DFT results

With r²SCAN+U+rVV10, we obtain for LiNi₂AlO₆ (C2/m, monoclinic) a compression modulus of 90 GPa.

With r2SCAN meta-GGA, we obtain for PaPtSn (F-43m) a compression modulus of 112 GPa.